Simulation summary

| Formula | Symmetry | Method | Formation energy [eV/atom] |
|---|---|---|---|
| Al5Ga3Sb4As4 | Cm | r²SCAN | -0.20 |